First-principles data

An O atom (bonded to 1 In and 2 Ga; 3.33 Å from the defect) at an O vacancy holding one H (charge +1; as H on metal; the missing O was bonded to 1 In and 3 Zn; nearest metals Zn at 1.9 Å, Zn at 2.3 Å, In at 2.6 Å, Zn at 2.9 Å and Ga at 3.2 Å) in amorphous InGaZnO4 cooled from the melt at 270 K/ps was studied in r2SCAN (remark: such values missed their lab check; a learned potential made the glass; includes a lasting rearrangement of the glass), where its ¹⁷O quadrupole coupling constant (C_Q) equals 4.93 MHz and its EFG tensor asymmetry equals 0.73.